Calculated properties

[DD-PBE0] F_O in amorphous In-Ga-Zn-O (In:Ga:Zn = 1:3:6), fourfold O site in the pristine host, with Ga at 1.84 Å and Zn at 1.99, 2.01 and 2.07 Å (remark: a learned potential made the glass; not checked against measurements; one site in one model): (+/−) defect level below the bottom of the conduction band = -0.12 eV
[ωB97M-V//ωB97X-D3(BJ)] dissociation of SiClBr2I into SiBr2I and Cl in the gas phase (remark: not checked against measurements): dissociation energy at 0 K = 4.49 eV
[PBEsol + Boltzmann transport with a constant mean free path] YPdGa2 [Cmcm], r²SCAN geometry, a < c < b setting (remark: the same calculation in r2SCAN missed its lab check): single-band carrier concentration at 295 K from the absolute value of the mean RH = 1.39 ×10²² cm⁻³, carrier Hall mobility normalised to a mean free path of 1 nm at 295 K = 2.84 cm² V⁻¹ s⁻¹
[transition-state theory on HSE06-D3(BJ)//r2SCAN+rVV10] amorphous HfO2 surface bearing 6.7 OH groups per nm², reaction Hf(NMe2)4 → HfC8H24N4(H)* (in which the surface's O-H bond parts, with what it took from the surface in brackets; Hf(NMe2)4 = tetrakis(dimethylamido)hafnium) at a full inhibitor layer of aniline (bound by aniline + OH* → C6H6N* + H2O; 4.2 per nm²), 1.19 nm² supercell, gas pressure 10 Pa (remark: not checked against measurements; a product has no bond to the surface, and might desorb; one patch of a glass that a learned potential made; with estimated vibrations): log10 of the reverse rate constant in s⁻¹ at 250 °C = 4.1
[HSE06 (partly with r2SCAN force constants) + T-matrix and Boltzmann transport] zinc-blende GeSi [F-43m], Al on Ge's site, ordered model, charge -1, no free-carrier scattering (remark: the same calculation in r2SCAN missed its lab check on dopants that give free carriers; the real, disordered material conducts heat much less well): lattice thermal conductivity at room temperature for a defect concentration of 1 × 10¹⁷ cm⁻³ = 133 W/(m·K), lattice thermal conductivity (LTC) with 1 × 10^18 defects/cm^3 at room temperature = 132 W/(m·K), lattice thermal conductivity κl (300 K, 1e19 defects/cm³) = 126 W/(m·K), phonon thermal conductivity at room temperature and a defect density of 1 × 10²⁰ cm⁻³ = 89.6 W/(m·K), κL at room temperature with 1 × 10²¹ defects/cm³ = 36.3 W/(m·K)
[r2SCAN+rVV10//rev-vdW-DF2] reaction TaF* → Ta* + F* on N-terminated ε-TaN(10-11) (remark: this method puts whole depositions too far uphill): surface reaction energy ΔE, each adsorbate in its own cell = 0.71 eV
[HSE06 on r2SCAN+rVV10 geometries] Hf0.5Zr0.5O2 (Pca2₁), biaxially strained (-2%) (111) film, single Hf16Zr16O64 SQS, coherent polarization reversal by exchange of the polar and nonpolar spacer layers: theoretical band gap Eg (at the transition state) = 5.97 eV
[transition-state theory on HSE06-D3(BJ)//r2SCAN+rVV10] amorphous SiO2 with 4.1 OH per nm², tetrakis(tert-butoxo)hafnium adsorbed on a full inhibitor layer of trimethoxy(propyl)silane (bound by Si(nPr)(OMe)3 + H* → SiC5H13O2* + CH4O; 2.8 per nm²), less one molecule per cell,, 1.45 nm² cell (remark: not checked against measurements; crowded by its periodic images; one patch of a glass that a learned potential made; the slab has a lower form; with estimated vibrations): kB T² d ln k_des/dT for molecular desorption at 250 °C = 0.91 eV, log10 of the rate coefficient for molecular desorption in s⁻¹ at 150 °C = 10.0, log10 of the rate coefficient for molecular desorption in s⁻¹ at 250 °C = 12.1
[r2SCAN+rVV10] 5-atom Zn cluster on H-passivated Si(111) with one H per surface Si atom, energetically best mounded or standing shape: shortest Zn-Zn distance in the cluster = 2.55 Å, d_min(H_surf) = 2.42 Å, sum of the Bader charges of the cluster atoms = 0.11 e, sum of the Hirshfeld spin moments of the cluster atoms = 0.0 Bohr magnetons, cluster–support adhesion energy, E_adh (gas-phase cluster fixed in the adsorbed geometry as reference, positive for binding) = 0.46 eV
[LAK on r2SCAN geometries] a-In–Ga–Zn–O with cation ratio In:Ga:Zn = 3:1:2, O atom (bonded to 4 In; 3.44 Å from the defect) at interstitial H (charge +1; as a hydroxyl; nearest metals Ga at 2.7 Å, In at 2.8 Å, In at 2.8 Å, In at 2.8 Å and Zn at 2.9 Å) (remark: such values missed their lab check; a learned potential made the glass; includes a lasting rearrangement of the glass): nuclear quadrupole coupling constant C_Q of ¹⁷O = 2.45 MHz
[HSE06] bixbyite indium(III) oxide [Ia-3], Cr_In center, C2-symmetric In site, charge +1, 2 unpaired electrons: separation between the chromium atom and each of its 2 nearest oxygen atoms = 1.90 Å, Cr–O bond-stretching force constant (2 nearest O neighbours) = 4.2 eV/Å², Cr–O distance (3rd to 4th nearest O atoms) = 1.92 Å, Cr–O stretching force constant for the 3rd to 4th nearest O atoms = 3.7 eV/Å², chromium–oxygen separation for the 5th to 6th closest neighbouring oxygen atoms = 2.11 Å, radial spring constant between chromium and the 5th to 6th closest oxygen atoms = 0.1 eV/Å²
[r2SCAN-D4//ωB97X-D3(BJ)] gas-phase dissociative electron attachment e⁻ + ZnMe(OCH2CF3) → Zn(OCH2CF3)⁻ + CH3 (remark: not checked against measurements): thermodynamic energy threshold E_thr at 0 K = 1.03 eV
[optB86b-vdW on r2SCAN geometries] TiAl3 [I4/mmm], Ag on Al's site, the lowest of the inequivalent sites (remark: not checked against measurements): solution energy of Ag relative to bulk Ag and bulk Al = 0.97 eV
[RPBE//r2SCAN+rVV10] bulk ZrF4 [C2/c], etch reaction ZrF4(s) + CH3CN(g) → ZrF4(CH3CN)(g) (remark: only r2SCAN+rVV10 has a lab check's verdict): net reaction energy per atom removed = -0.09 eV
[r2SCAN+rVV10] polar orthorhombic (Pca2_1) ZrO2, Si on 6.25% of cation sites, dopants filling adjacent cation planes in turn, planes normal to the polar phase's c axis, supercell of Zr30Si2O64, σij = 0 for all components: mean BEC of Si = 4.08 e, mean BEC of Zr = 5.35 e, mean BEC of O = -2.64 e
[transition-state theory on ωB97M-V//r2SCAN+rVV10] amorphous TiO2 with 4.1 OH per nm², reaction [C2H5O]* + Ru(tmm)(CO)3 → [C2H5O]Ru(tmm)(CO)2* + CO (Ru(tmm)(CO)3 = tricarbonyl(trimethylenemethane)ruthenium) at a full inhibitor layer of ethanol (bound by EtOH + OH* → C2H5O* + H2O; 4.1 per nm²), 1.46 nm² cell, gas at 10 Pa (remark: not checked against measurements; an unconfirmed saddle; one patch of a glass that a learned potential made; with estimated vibrations): Arrhenius activation energy at 250 °C, relative to the adsorbed state = 1.54 eV, base-10 logarithm of the unimolecular rate constant from the adsorbed state in s⁻¹ at 250 °C = -2.1, log10 of the reverse rate constant in s⁻¹ at 250 °C = 8.4, log10 of the reactive uptake coefficient at 250 °C = -13.5
[optB88-vdW//rev-vdW-DF2] Ru(PF3)2 adsorbate on Ru(0001) (remark: the same calculation in rev-vdW-DF2 missed its lab check): formation energy relative to Ru(s), HF(g), PH3(g) and H2(g) = -4.80 eV
[ωB97M-V//ωB97X-D3(BJ)] gaseous NFBr2, name: dibromofluoroamine: Br 4p weight in the hole orbital created by vertical ionization = 53 %, N 2p weight in the hole orbital created by vertical ionization = 31 %, F 2p weight in the hole orbital created by vertical ionization = 8 %, N 2s weight in the hole orbital created by vertical ionization = 7 %, root-mean-square radius of the orbital emptied on vertical ionisation = 1.8 Å
[HISS] 4H-SiC [P63mc], interstitial Au, net spin 1 μB at charge +2 and 0 μB at charge +1, in a metastable form at charge +1: generalised configuration coordinate offset ΔQ between the +2 and +1 charge states = 1.37 amu^½ Å, ΔR_max between charge states +2 and +1 = 0.09 Å
[transition-state theory with Eckart tunneling on CCSD(T)//ωB97X-D3(BJ)] gas-phase formation of Ga(CH3O)(CH3)2 and CH4 from Ga(CH3)3 and CH3OH by protonolysis (remark: the same calculation in ωB97M-V missed its lab check on rates; its basis overbinds saddles with such heavy atoms, so the barrier is probably too low): base-10 logarithm of the limiting high-pressure rate constant k∞ in cm³ molecule⁻¹ s⁻¹ at 100 °C = -18.6, base-10 logarithm of the limiting high-pressure rate constant k∞ in cm³ molecule⁻¹ s⁻¹ at 200 °C = -17.7, base-10 logarithm of the limiting high-pressure rate constant k∞ in cm³ molecule⁻¹ s⁻¹ at 300 °C = -17.0, base-10 logarithm of the limiting high-pressure rate constant k∞ in cm³ molecule⁻¹ s⁻¹ at 400 °C = -16.5
[transition-state theory on r2SCAN+rVV10] hydrogenated amorphous silicon carbonitride (SiCN:H) with 39% H (modelled as Si36N22C28H54), one Ne atom, at one cell's bottleneck, in a ring of 12 Si, 5 C and 7 N atoms, centred 1.75 Å from the nearest atom of the undisturbed glass, closest contact Ne to H 2.01 Å (remark: not checked against measurements; the glass is a bond-switching model; uncertain by an order of magnitude or more; a real film may be far more permeable): log₁₀[P/(mol m⁻¹ s⁻¹ Pa⁻¹)] (that cell, dilute gas, 25 °C) = -25.4, log₁₀[P/(mol m⁻¹ s⁻¹ Pa⁻¹)] (that cell, dilute gas, 200 °C) = -21.1, log₁₀[P/(mol m⁻¹ s⁻¹ Pa⁻¹)] (that cell, dilute gas, 400 °C) = -18.9
[G₀W₀@r2SCAN + r2SCAN+rVV10 relaxation energies] α-GeTe [R3m], Re on Ge's site (remark: spin-orbit coupling matters here, and is left out; less sure for a partly filled d or f shell; a charge may not be stable; not converged with the cell's size; not checked against measurements): (0/−) defect level above the top of the valence band = 0.51 eV
[transition-state theory on RPBE with PBEsol's prefactor] a single Ru adatom on Hf(0001) (remark: the same calculation in r2SCAN+rVV10 missed its lab check on barriers; the slab's magnetism may be an artefact): hopping rate per path in the easiest direction at 25 °C = 4.9e+07 s⁻¹, hopping rate per path in the easiest direction at 100 °C = 4.7e+08 s⁻¹, hopping rate per path in the easiest direction at 250 °C = 6.2e+09 s⁻¹, hopping rate per path in the easiest direction at 400 °C = 2.6e+10 s⁻¹
[r2SCAN+rVV10 with PBEsol's Born charges and ε∞] perovskite compound DyAlO3, equilibrium Pnma lattice, pseudocubic a, b, c from shortest to longest, single domain under constant strain at 0 K (remark: not checked against measurements): secant permittivity along c between ±1 MV/cm = 16.8, induced polarization along c at 1 MV/cm = 1.40 μC/cm², Wst (1 MV/cm, E ∥ c) = 0.70 J/cm³